Task: estimate the r2SCAN+SOC result for a neutral Pt monovacancy (4-fold site) in Ga$_{4}$AuPt$_{3}$Ba$_{2}$ (P-4m2, #115) (30-site supercell, all Δμ = 0 relative to the elemental phases) (remark: doubtful: it includes the strain energy of another functional's geometry).
Answer: defect formation energy 1.20 eV

Task: estimate the r2SCAN-L result for neutral Al on the Zn site in AlGa$_{2}$ZnBa (I-4m2, #119) (25-site supercell, all Δμ = 0 relative to the elemental phases) (remark: doubtful: it includes the strain energy of another functional's geometry).
Answer: defect formation energy -0.16 eV

Q: What does HSE06+D3 give for a sheet of HfLi$_{2}$Cl$_{6}$ (R-3, #148) (1L nanosheet)?
A: The cleavage energy is 0.15 J m-2.

Q: What does rVV10 give for ZnTlLiSe$_{2}$ (P3m1, #156)?
A: The G$_{VRH}$ is 18.21 GPa, the Hill-averaged Young's modulus is 46.80 GPa, the c$_{11}$ is 63.59 GPa and the c$_{12}$ is 24.69 GPa.

Task: estimate the HSE06 hybrid DFT result for the neutral O self-interstitial in TiIn$_{2}$O$_{5}$ (Cmcm, #63) (48-atom simulation cell).
Answer: computed largest gap near E$_{F}$ 4.258 eV and computed occupied-unoccupied gap 4.258 eV

Task: estimate the GGA-PBEsol result for the (010) Au$_{2}$RbPSe$_{4}$ surface (I222, #23) (8.0 Å thin film).
Answer: surface energy γ 0.11 J m-2

Q: What does r2SCAN meta-GGA give for ordered Cs$_{1.5}$Rb$_{0.5}$K$_{0.5}$Na$_{0.5}$As (P3m1, #156)?
A: The conduction-band effective mass is 0.17 mₑ.

Q: What does r2SCAN+D3(BJ)-ATM+SOC give for neutral In on the Pd site in InPd$_{2}$Hf (P4/mmm, #123) (32-site supercell, all Δμ = 0 relative to the elemental phases) (remark: doubtful: it includes the strain energy of another functional's geometry)?
A: The defect formation energy is 1.44 eV.

Q: What does WC give for the (100) surface of ZrTiSi (P4/nmm) (5.6 Å film) (remark: doubtful: it includes the strain energy of another functional's geometry)?
A: The surface energy γ is 2.46 J m-2.

Task: estimate the GGA-PBEsol result for Ca substituting for Ba (10-fold site) in BaIrO3 (C2/c) (1 in 6).
Answer: N(E) within ~0.4 eV of E$_{F}$ 0.593 states/eV per atom

Task: estimate the MACE-MPA-0 (machine-learned potential) result for a neutral Ti monovacancy in Pd$_{4}$Ti$_{3}$ (R-3, #148) (28-atom host supercell, Pd-rich regime).
Answer: defect formation energy 0.19 eV

Q: What does BEEF-vdW give for a Zr substitutional on Ti in Co$_{3}$Ru$_{3}$WTi (P4mm, #99) (sublattice concentration 1/4)?
A: The N(E) within ~0.4 eV of E$_{F}$ is 1.203 states/eV per atom.

Q: What does GGA-PBEsol give for the (001) SnNi$_{2}$Sb surface (Pmmn, #59) (13.5 Å thin film)?
A: The N(E) within ~0.2 eV of E$_{F}$ is 0.589 states/eV per atom.

Q: What does r2SCAN+D4 give for a neutral I monovacancy (next to 1 I and 3 Sr) in SrI$_{4}$ (P-1, #2) (30-atom host supercell, I-rich regime) (remark: doubtful: it includes the strain energy of another functional's geometry)?
A: The defect formation energy is 1.98 eV.

Task: estimate the vdW-DF3-opt1 result for a sheet of Pt$_{2}$HfS$_{6}$ (R-3, #148) (3 monolayers).
Answer: conduction-band effective mass 0.92 mₑ

Task: estimate the GGA-PBEsol result for SnIn$_{2}$Au$_{4}$Sb (I4/mmm, #139).
Answer: N(E) within ~0.4 eV of E$_{F}$ 0.401 states/eV per atom